When Mo₂Sb₃O₉(BO₃) (P1, #1) is calculated with r2SCAN meta-GGA, the crystallographic density Dx is 4.60 g/cm³, the decomposition energy (negative if stable) is 56 meV atom⁻¹ and the cohesive energy Ec is 5.12 eV/atom.
We ran r2SCAN meta-GGA on SrB2C2 (I4/mcm) and found that its crystallographic density Dx is 3.73 g/cm³, its decomposition energy (negative if stable) is -38 meV atom⁻¹ and its cohesive energy Ec is 6.26 eV/atom.
We ran r2SCAN meta-GGA on LuMgIn2 (Cmcm) and found that its crystallographic density Dx is 7.68 g/cm³, its decomposition energy (negative if stable) is 57 meV atom⁻¹, its cohesive energy Ec is 3.09 eV/atom and its D(EF) is 0.35 per eV per atom.
We ran r2SCAN+D4 on WSCl₄ (tungsten thiotetrachloride) (P1̄, #2) and found that its crystallographic density Dx is 3.75 g/cm³ and its decomposition energy (negative if stable) is -4 meV atom⁻¹. When it is measured, the density is 3.76 g/cm³ (single crystal, X-ray density, X-ray diffraction).
We ran r2SCAN meta-GGA on NaAuF₄ (sodium tetrafluoroaurate) (I4/mcm, #140) and found that its crystallographic density Dx is 5.98 g/cm³, its decomposition energy (negative if stable) is -98 meV atom⁻¹ and its cohesive energy Ec is 3.25 eV/atom. Measurements on NaAuF4 (I4/mcm) find a density of 5.88 g/cm³ (KBrF4 type, powder, X-ray density).
We ran r2SCAN+rVV10 on Bi₂HgS₄ (C2/m, #12) and found that its crystallographic density Dx is 6.20 g/cm³ and its cohesive energy Ec is 2.94 eV/atom. Experiment gives Bi2HgS4 (grumiplucite, C2/m) a density of 7 g/cm³ (calculated from X-ray cell).
When CsRbPdP2 (Cmcm) is calculated with r2SCAN+rVV10, the crystallographic density Dx is 4.27 g/cm³, the decomposition energy (negative if stable) is 14 meV atom⁻¹ and the cohesive energy Ec is 3.26 eV/atom.
We ran r2SCAN meta-GGA on A15 Ta₃Sb and found that its crystallographic density Dx is 15.08 g/cm³, its decomposition energy (negative if stable) is -7 meV atom⁻¹, its cohesive energy Ec is 6.77 eV/atom and its D(EF) is 0.30 per eV per atom.
We ran r2SCAN meta-GGA on Li2HgO2 (I4/mmm) and found that its crystallographic density Dx is 5.86 g/cm³, its decomposition energy (negative if stable) is -128 meV atom⁻¹ and its cohesive energy Ec is 3.34 eV/atom.
We ran r2SCAN meta-GGA on FeP₄ (iron tetraphosphide) (C2/c, #15) and found that its crystallographic density Dx is 4.11 g/cm³, its decomposition energy (negative if stable) is 14 meV atom⁻¹ and its cohesive energy Ec is 3.98 eV/atom. As measured, FeP4 (monoclinic, P21/c) has a density of 4.13 g/cm³ (298 K, X-ray density).
When ScCuSi (P6̄2m, #189) is calculated with r2SCAN meta-GGA, the crystallographic density Dx is 4.90 g/cm³, the decomposition energy (negative if stable) is -47 meV atom⁻¹, the cohesive energy Ec is 4.89 eV/atom and the D(EF) is 0.16 per eV per atom. Experiment gives it a density of 4.85 g/cm³ (Fe2P type, X-ray density, X-ray powder diffraction).
When ZrTc₂Ga (Fm3̄m, #225) is calculated with r2SCAN meta-GGA, the crystallographic density Dx is 9.34 g/cm³, the decomposition energy (negative if stable) is 239 meV atom⁻¹ and the D(EF) is 1.08 per eV per atom.